Crystal & Space group & Case & Functional & Atomic volume [A^3/atom] \\
\hline
In$_{5}$AlSb$_{6}$ & Pmm2, No. 25 & - & DFT-r2SCAN & 34.2 \\
In4Ga2P3As3 & P3m1 & at 4 GPa & DFT-PBEsol & 23.6 \\